[Ru(HO2)(OH)(H2O)4]⁺ in aqueous solution, octahedral, doublet, ligand bound by 1 O, protonated at O; ligand, in any protonation state: peroxide by ωB97M-V/SMD//B3LYP-D4 with no outer waters -> Wiberg bond order between ruthenium and the coordinating oxygen of the ligand 0.72, WBI(Ru–OH) 0.69, lowest Ru–O(H2O) WBI 0.25, greatest Ru–Ow Wiberg index among the water ligands 0.32
[Ru(HO2)(OH)4(H2O)]⁻(aq), octahedral, triplet, ligand bound by 1 O, protonated at O; ligand, in any protonation state: peroxide by ωB97M-V/SMD//B3LYP-D4 with no outer waters -> Wiberg bond order between ruthenium and the coordinating oxygen of the ligand 0.63, smallest Wiberg bond order among the Ru–OH bonds 0.52, largest Ru–O(hydroxo) Wiberg bond index 0.63, WBI(Ru–OH₂) 0.23